Calculated properties

We ran rev-vdW-DF2 on HfTe5 [Cmcm] and found that its enthalpy of formation is -0.42 eV per atom.